DFT results

In-Ga-Zn oxide (amorphous, 10:1:1 metal atomic ratio), O atom (bonded to 4 In; 3.92 Å from the defect) at interstitial H (charge -1; as H on metal; nearest metals In at 1.8 Å, In at 1.8 Å, In at 3.2 Å, In at 3.3 Å and In at 3.5 Å) by HSE06 on r2SCAN geometries (remark: such values missed their lab check; a learned potential made the glass; usually not the lowest form at this charge; includes a lasting rearrangement of the glass) -> nuclear quadrupole coupling constant C_Q of ¹⁷O 3.23 MHz
In-Ga-Zn oxide (amorphous, 2:3:1 metal atomic ratio), O atom (bonded to 2 Ga and 1 Zn; 2.98 Å from the defect) at interstitial H (charge -1; as H on metal; nearest metals Zn at 1.6 Å, Ga at 2.6 Å, Ga at 2.7 Å, Ga at 3.1 Å and Ga at 3.1 Å) by LAK on r2SCAN geometries (remark: such values missed their lab check; a learned potential made the glass; usually not the lowest form at this charge) -> nuclear quadrupole coupling constant C_Q of ¹⁷O -3.70 MHz
low-density amorphous structure of InGaZnO₄ at 5.24 grams per cubic centimetre, O atom (bonded to 2 In, 1 Ga and 1 Zn at 1.88 to 2.29 Å), pristine, quenched model 2 by r2SCAN with semicore states (remark: such values missed their lab check; a learned potential made the glass; the sign means little, as η is near 1) -> nuclear quadrupole coupling constant C_Q of ¹⁷O -2.80 MHz
In-Ga-Zn oxide (amorphous, 1:1:4 metal atomic ratio), O atom (bonded to 1 In and 3 Zn; 2.28 Å from the defect) at interstitial H (charge +1; as a hydroxyl; nearest metals In at 2.5 Å, Zn at 2.5 Å, Zn at 2.5 Å, Zn at 2.7 Å and In at 2.8 Å) by HSE06 on r2SCAN geometries (remark: such values missed their lab check; a learned potential made the glass; includes a lasting rearrangement of the glass) -> nuclear quadrupole coupling constant C_Q of ¹⁷O 3.38 MHz
In-Ga-Zn oxide (amorphous, 1:3:2 metal atomic ratio), O atom (bonded to 2 In, 1 Ga and 1 Zn; 3.68 Å from the defect) at interstitial H (charge +1; as a hydroxyl; nearest metals Zn at 2.5 Å, In at 2.5 Å, Ga at 2.5 Å, Zn at 2.6 Å and In at 2.7 Å) by HSE06 on r2SCAN geometries (remark: such values missed their lab check; a learned potential made the glass) -> nuclear quadrupole coupling constant C_Q of ¹⁷O -3.03 MHz
In-Ga-Zn oxide (amorphous, 2:2:1 metal atomic ratio), O atom (of a hydroxyl; neighbours Zn at 2.01 Å (which has 4 O), In at 2.14 Å (6 O), In at 2.54 Å (6 O); H at 0.981 Å; 0.98 Å from the defect) at interstitial H (charge -1; as a hydroxyl; nearest metals Zn at 2.5 Å, In at 2.7 Å, Zn at 2.7 Å, In at 3.0 Å and Ga at 3.1 Å) by HSE06 on r2SCAN geometries (remark: such values missed their lab check; a learned potential made the glass; metals trap two of the electrons, and in HSE06 such forms are almost never as stable as charge +1) -> nuclear quadrupole coupling constant C_Q of ¹⁷O -5.80 MHz, η (EFG) 0.45
In-Ga-Zn oxide (amorphous, 1:2:1 metal atomic ratio), O atom (bonded to 1 In, 1 Ga and 1 Zn; 2.83 Å from the defect) at an O vacancy holding two H (charge 0; as two H on metals; the missing O was bonded to 1 In, 2 Ga and 1 Zn; nearest metals Ga at 1.8 Å, Ga at 2.1 Å, In at 2.1 Å, Zn at 2.6 Å and Zn at 3.6 Å) by HSE06 on r2SCAN geometries (remark: such values missed their lab check; a learned potential made the glass) -> nuclear quadrupole coupling constant C_Q of ¹⁷O 4.92 MHz
In-Ga-Zn oxide (amorphous, 2:1:1 metal atomic ratio), O atom (bonded to 3 In at 2.03 to 2.16 Å), pristine, quenched model 4 by DFT (r2SCAN) (remark: such values missed their lab check; a learned potential made the glass) -> nuclear quadrupole coupling constant C_Q of ¹⁷O 5.51 MHz, η (EFG) 0.20
amorphous In-Ga-Zn oxide (In:Ga:Zn = 1:1:2), O atom (bonded to 1 In and 3 Zn; to 1 In, 1 Ga and 2 Zn without the defect; 2.35 Å from the defect) at an O vacancy (charge +2; the missing O was bonded to 1 In, 1 Ga and 2 Zn; nearest metals Zn at 1.8 Å, In at 2.3 Å, Zn at 2.5 Å, Zn at 3.0 Å and Ga at 3.1 Å) by DFT (r2SCAN) (remark: such values missed their lab check; a learned potential made the glass; includes a lasting rearrangement of the glass) -> nuclear quadrupole coupling constant C_Q of ¹⁷O -2.82 MHz, η (EFG) 0.33
glassy In₂O₃, O atom (bonded to 4 In; 3.39 Å from the defect) at interstitial H (charge +1; as a hydroxyl; nearest metals In at 2.7 Å, In at 2.8 Å, In at 3.1 Å, In at 3.2 Å and In at 3.2 Å) by HSE06 on r2SCAN geometries (remark: such values missed their lab check; a learned potential made the glass; includes a lasting rearrangement of the glass) -> nuclear quadrupole coupling constant C_Q of ¹⁷O 2.98 MHz
amorphous In-Ga-Zn oxide (In:Ga:Zn = 3:1:2), O atom (bonded to 1 Ga and 3 Zn at 1.87 to 2.26 Å), defect-free, quenched sample 5 by DFT (r2SCAN) (remark: such values missed their lab check; a learned potential made the glass) -> nuclear quadrupole coupling constant C_Q of ¹⁷O -3.87 MHz, η (EFG) 0.73
amorphous InZnO_x (In/Zn = 1/1), O atom (bonded to 3 In and 1 Zn; 3.32 Å from the defect) at an O vacancy (charge 0; the missing O was bonded to 1 In and 3 Zn; nearest metals In at 1.5 Å, Zn at 1.7 Å, Zn at 2.4 Å, Zn at 2.4 Å and In at 3.4 Å) by HSE06 on r2SCAN geometries (remark: such values missed their lab check; a learned potential made the glass) -> nuclear quadrupole coupling constant C_Q of ¹⁷O -2.07 MHz